{"formula": "hydroxylated monoclinic HfO2(001) surface (7.6 bridging OH/nm²)", "case": "N atom (in C11H24HfN3; bonded to 2 C and Hf; accepting an H bond from O) of reacted HfCp(NMe2)3 (turned into C11H24HfN3 (with H from the slab, on Hf and O)), coverage 0.95 × 10¹⁴ cm⁻²", "xc": "PBEsol ΔSCF on r2SCAN+rVV10 geometries", "remark": "not checked against measurements; other products may be lower", "core-level shift of N 1s, referenced to N bonded to 2 C and Hf in isolated HfCp(NMe2)3, mean of 3 such atoms [eV]": 0.43}
{"formula": "amorphous InGaZnO4 surface at a coverage of 6.9 OH per nm²", "case": "N atom (in C8H18N2W; bonded to C and W) of the adsorbed product of the step O-H* + O-W(NtBu)2(NMe2)* → (O)2W(NtBu)2* + HNMe2 (earlier: W(NtBu)2(NMe2)2 binds at O-H and loses NMe2 as HNMe2), coverage 0.86 × 10¹⁴ cm⁻²", "xc": "PBEsol ΔSCF on r2SCAN+rVV10 geometries", "remark": "not checked against measurements; one small patch, and a learned potential made the glass; the surface is metastable, as it has a lower form; the product may have lower forms", "core-level N 1s binding-energy shift (relative to N bonded to C and W in gaseous W(NtBu)2(NMe2)2) [eV]": -0.17}
{"formula": "wurtzite AlN", "case": "(B_Al + Hf_Al) complex, charge -1, atom: N with 1 B at 1.67 Å, 2 Al at 1.89 Å and 1 Hf at 2.07 Å, 1.7 Å from the defect", "xc": "r2SCAN ΔSCF", "remark": "such values missed their lab check; the ground state's spin is unsure", "N 1s core-level shift (CLS) referenced to the ideal bulk crystal [eV]": -0.49, "initial-state N 1s binding-energy shift with respect to the pristine crystal [eV]": -0.13, "final-state term of the N 1s CLS (referenced to the defect-free bulk) [eV]": -0.36}
{"formula": "Si3N4 on (001) silicon", "case": "N atom (bonded to 3 Si at 1.76 to 1.86 Å; 5.2 Å from the defect's centre; 0.1 Å into the amorphous Si3N4 from the interface) at interstitial H (charge +1; 0.4 Å into the Si from the interface) in a stack", "xc": "r2SCAN ΔSCF on HSE06 geometries", "remark": "atoms' shifts narrowly missed their lab check; one small model of the interface", "nitrogen 1s binding energy minus its average over the interior of the amorphous Si3N4 lacking the defect [eV]": -0.07}
{"formula": "β-Si3N4", "case": "(Hf_Si + Mg_Si) complex, charge -2, atom: N with 1 Si at 1.62 Å, 1 Hf at 1.89 Å and 1 Mg at 1.93 Å, 1.9 Å from the defect", "xc": "HSE06 ΔSCF on r2SCAN geometries", "remark": "such values missed their lab check", "ΔEB(N 1s) relative to the same site in the perfect lattice [eV]": -3.29, "N 1s core-level binding energy shift relative to the average over N sites in the perfect crystal [eV]": -3.59}
{"formula": "fully strained Al0.25Ga0.75N epilayer on GaN(0001)", "case": "N atom (bonded to 1 Al at 1.90 Å and 3 Ga at 1.94 to 1.98 Å; 3.2 Å from the defect's centre; 1.0 Å into the Al0.25Ga0.75N from the interface at the Ga face (0001) of GaN) at an N vacancy (charge +1; 1.0 Å into the Al0.25Ga0.75N from the interface at the Ga face (0001) of GaN) in a stack", "xc": "HSE06 ΔSCF", "remark": "atoms' shifts narrowly missed their lab check; one small model of the interface; the alloy is an ordered stand-in; includes this model's interface dipole", "N 1s CLS vs. the mean BE in the defect-free GaN interior [eV]": 0.42}
{"formula": "hydroxylated monoclinic ZrO2(001) surface (7.5 bridging OH/nm²)", "case": "N atom (in C6H16HfN2; bonded to 2 C and Hf) of the adsorbed product of the step O-H* + O-Hf(NEtMe)3* → (O)2Hf(NEtMe)2* + HNEtMe (earlier: Hf(NEtMe)4 binds at O-H and loses NEtMe as HNEtMe), coverage 0.93 × 10¹⁴ cm⁻²", "xc": "HSE06 ΔSCF on r2SCAN+rVV10 geometries", "remark": "not checked against measurements; the product may have lower forms", "N 1s core-level shift relative to N bonded to 2 C and one Hf in gas-phase Hf(NEtMe)4 [eV]": -0.17}
{"formula": "BN", "sg": "F-43m", "case": "Be on B's site next to interstitial H, charge 0, atom: N with 3 B at 1.53 to 1.54 Å and 1 Be at 1.56 Å, 1.6 Å from the defect", "xc": "HSE06 ΔSCF on r2SCAN geometries", "remark": "such values missed their lab check", "N 1s core-level shift (CLS) referenced to the ideal bulk crystal [eV]": -0.72}